Compound & Symmetry & System & Functional & Remark & Result \\
\hline
a-SiO$_{2}$ (4.1 OH/nm²) & - & band of the antisymmetric Si-O stretch of O bonded to two Si (one mode per cell) at the reacting site after the step O-H* + SiMe3(OEt) → O-SiMe2(OEt)* + CH4, slab model with a cell area of 1.5 nm² & rev-vdW-DF2 & not checked against measurements; one small patch, and a learned potential made the glass; the product may have lower forms & infrared band strength per cell for out-of-plane polarisation 75 km/mol \\
rutile GeO$_{2}$ & - & Tc$_{Ge}$, total spin moment of 2 μB in the +1 charge state and 3 μB in the 0 charge state & DD-r²SCAN & - & total mass-weighted distortion ΔQ (+1/0) 1.07 amu^½ Å; largest single-atom relaxation between charge states +1 and 0 0.08 angstrom \\
Hf(NH2)Cp2 adsorbed on Hf/N-terminated HfN(100) & - & - & rev-vdW-DF2 & - & net charge of the adsorbed species by Bader analysis -0.96 e; ΔWF on adsorption, 1.54 nm² per adsorbate -0.02 eV; wavenumber of the stiffest harmonic adsorbate mode 3404 1/cm \\
wet-etch cleavage of the Hf–O bond of Hf(OH)$_{3}$–OTi(OH)$_{3}$ (doped/mixed HfO$_{2}$ cluster model) by HF$_{2}$⁻(aq) & - & 3 additional explicit waters, etchant concentration 1 mol/L, via initial coordination of the entering group to the metal & PBE0-D3(BJ)/SMD//B3LYP-D4 & this method missed its lab check; includes the metal's uptake of water; the metal may hold too few waters; forms with a further bridge, which can be much lower, were left out & Gibbs free energy of the third intermediate (bond intact, new non-water ligand on the metal) relative to the separated reactants at 25 °C -75.9 kJ mol⁻¹ \\
paratellurite (TeO2) & - & substitutional gold on the tellurium site & HSE06 & spin-orbit coupling matters here, and is left out; less sure for a partly filled d or f shell; an unsure finite-size correction; the carriers may be the host's own; a charge may not be stable; the host's gap may be too narrow & (−3/−5) thermodynamic transition level above the valence band edge 3.64 eV; (−3/−5) thermodynamic transition level below the conduction band edge 0.55 eV \\
self-trapped holes (a peroxide at charge +2) in amorphous Ga-Zn oxide (Ga:Zn = 5:1) & - & residing within a few Å of oxygen at the upper edge of the valence band, initially bound to gallium at 1.82, 1.86 and 1.92 Å, E$_{F}$ at the bottom of the conduction band, relative to the film without defects & r2SCAN & a learned potential made the glass; not checked against measurements, and a related check on crystals missed; one site in one model; the holes would rather be in the valence band & ΔE$_{f}$ (charge +2) 4.78 eV \\
hydroxyl-covered anatase TiO$_{2}$(001) with a terminal OH density of 4.7 × 10¹⁴ cm⁻² & - & surface O atom (bonded to Ti, and to Al of the adsorbate; 0.1 Å below the adsorbate-free surface's top heavy atom) beside the adsorbed product of the step O-H* + AlMe2(OiPr) → O-AlMe(OiPr)* + CH4, surface coverage 0.78 nm⁻² & r²SCAN ΔSCF on r²SCAN+rVV10 geometries & its lab check passed, but had no case like this; the real surface's full reconstruction is left out; the product may have lower forms & O 1s binding energy (referenced to the vacuum level of the adsorbate-free surface, calibrated to one measured line) 535.52 eV; ΔE$_{B}$(O 1s) relative to the substrate line -0.13 eV; initial-state contribution to the O 1s core-level shift relative to the substrate peak -0.79 eV; final-state contribution to the O 1s core-level shift relative to the substrate peak 0.66 eV \\
α-Al$_{2}$O$_{3}$ & - & (Y$_{Al}$ + V$_{O}$) complex, total spin moment of 1 μB in the +1 charge state and 0 μB in the 0 charge state & DD-r²SCAN & such barriers missed their lab check, and real ones can be far lower & height of the crossing point above the initial-state minimum in the configuration coordinate diagram, electron capture at q = +1 1.99 eV; Marcus activation energy for electron capture by the defect in charge state +1 1.66 eV \\
La-doped antipolar orthorhombic Pbca Hf$_{0.5}$Zr$_{0.5}$O$_{2}$ with 12.5% La on the cation sites and 3.12% charge-compensating O vacancies on the O sites & - & epitaxially strained to the (001) plane of the polar phase at -2% biaxial strain, in its own lowest-energy orientation, single Hf$_{14}$Zr$_{14}$La$_{4}$O$_{62}$ SQS & PBEsol & not checked against measurements & shortest axis of the pseudocubic unit cell 5.004 angstrom; intermediate axis length of the pseudocubic unit cell 5.173 angstrom; maximum pseudocubic lattice parameter 5.303 angstrom \\
monoclinic (P21/c) Hf0.5Zr0.5O2 with N on 3.12% of the anion sites and compensating vacancies on 1.56% of the O sites & - & clamped to the polar phase's (111) plane at -2% biaxial strain, in its own lowest orientation, one quasi-random Hf16Zr16O61N2 cell & LDA & not checked against measurements; the monoclinic phase is strongly distorted & relative energy with respect to the ferroelectric Pca2_1 film 13.2 meV per formula unit \\
Co & Fm-3m & solute In on the (111) surface, unreconstructed, with the B step (close-packed, with a triangular microfacet), on the vicinal (332) surface with terraces 11.3 Å wide, one In per 7.3 Å of step, relative to In in place of a top-layer Co atom in the terrace's middle & RPBE on rescaled PBEsol geometries & not checked against measurements & substitutional site energy at a step-edge Co position -0.33 eV; site energy for substitution of a top-layer Co atom at the foot of the step 1.35 eV; site energy as a step-attached adatom (extra Co atom referenced to the bulk) -0.16 eV; site energy of the solute adsorbed on the terrace, with a bulk reservoir for the extra cobalt atom 0.13 eV \\
O$_{3}$W & P2$_{1}$/c & Mo$_{W}$ & HSE06 & this charge state isn't settled & minimum Mo–O interatomic distance in charge state +2 1.73 angstrom; off-centre displacement of the Mo atom at charge +2 0.43 angstrom \\